orthorhombic GaAlIn₄P₃Sb₃ in Pmm2
functional: PET-MAD-S 1.6 (machine-learned potential)
volume: 28.0 Å³ per atom